{"formula": "orthorhombic Nb2Cu3", "sg": "Immm", "case": "with the lattice vectors of Nb2Pd3", "xc": "r2SCAN", "remark": "without LO-TO splitting", "ω_max(Γ) [1/cm]": 182}
{"formula": "tetragonal Sr2RuN2", "sg": "I4/mmm", "xc": "PET-MAD-S 1.6 (machine-learned potential)", "GH [GPa]": 27.17, "isotropic Young's modulus in the Voigt–Reuss–Hill (VRH) scheme [GPa]": 71.76, "elastic stiffness constant C11 [GPa]": 73.77, "elastic stiffness constant C12 [GPa]": 58.69, "elastic stiffness constant C13 [GPa]": 46.63, "elastic stiffness constant C33 [GPa]": 176.9}